Crystal & Symmetry & Theory & Result \\
\hline
RaGaO$_6$I & P312 & PET-MAD-S 1.6 (machine-learned potential) & elastic constant C44 45.44 GPa; Poisson's ratio (Hill average) 0.285; longitudinal speed of sound in a polycrystal 4.940 km/s; transverse speed of sound in a polycrystal 2.709 km/s; elastic Debye temperature 361.5 K \\
zirconium molybdenum sulfide ZrMoS$_4$ & Pm & SCAN+rVV10 & volume 20.0 Å³/atom \\